First-principles data

According to HSE06+BSE, orthorhombic GaSCl (Amm2) has an Eb^exc of the direct-exciton ground state of 0.906 eV, a photon energy of the first optically allowed exciton resonance of 3.526 eV and an index of refraction at 589 nm (excitons included) of 2.150.
At the HSE06+BSE level, tetragonal Rb2CaH4 (I4/mmm) shows an Eb^exc of the direct-exciton ground state of 1.089 eV, a photon energy of the first optically allowed exciton resonance of 3.342 eV and an index of refraction at 589 nm (excitons included) of 1.975.
At the HSE06+BSE level, beta-krypton difluoride shows an Eb^exc of the direct-exciton ground state of 4.977 eV and a photon energy of the first optically allowed exciton resonance of 4.656 eV.
According to G0W0+BSE, CdHfF6 (R-3) (at 6 GPa) has an Eb^exc of the direct-exciton ground state of 2.046 eV, a photon energy of the first optically allowed exciton resonance of 7.926 eV and an index of refraction at 589 nm (excitons included) of 1.537.
At the HSE06+BSE level, argyrodite Li6PO5Cl shows an Eb^exc of the direct-exciton ground state of 1.238 eV, a photon energy of the first optically allowed exciton resonance of 6.087 eV and an index of refraction at 589 nm (excitons included) of 1.709.
According to HSE06+BSE, Cs2UO4 (Cmmm) (remark: doubtful) has an Eb^exc of the direct-exciton ground state of 2.050 eV and a photon energy of the first optically allowed exciton resonance of 2.806 eV.
According to HSE06+BSE, AgTaO3 (C2/m) (at 6 GPa) has an Eb^exc of the direct-exciton ground state of 0.525 eV and an index of refraction at 589 nm (excitons included) of 2.299.
According to G0W0+BSE, orthorhombic Li6TaBiO8 (Fmm2) (-3% uniaxial strain along [010]) has an Eb^exc of the direct-exciton ground state of 1.349 eV, a photon energy of the first optically allowed exciton resonance of 3.432 eV and an index of refraction at 589 nm (excitons included) of 1.987.